DFT results

Crystal	Space group	System	Functional	Remark	Result
4H-SiC	P63mc	F on C's site next to vanadium (V, which isn't a vacancy) on Si's site, 4H polytype, charge +2, C1 symmetry	DFT (r2SCAN)	-	bond length F-Si (the shortest at the defect) 1.863 Å; net spin moment 2 μB
pristine (010) facet of Pnma NiSi (smallest lattice constant b)	-	F atom (bonded to Si; one of 2 alike) of intact adsorbed SiF2, at a coverage of 0.89/nm²	r2SCAN+rVV10	the thin slab distorts; the surface is metastable, as it has a lower form; at best metastable, as a reacted form is lower	bond length F-Si 1.60 Å; height above the adsorbate-free surface's top heavy atom 2.7 Å
adsorbate-free β-Si3N4(10-10)	-	F atom (bonded to Si of the surface; one of 2 alike) of reacted WF6 (split into F4W (on N) and 2 × F (on Si)), at a coverage of 0.76/nm²	r2SCAN+rVV10	other products may be lower	bond length F-Si (to the surface) 1.58 Å; height above the adsorbate-free surface's top heavy atom 2.0 Å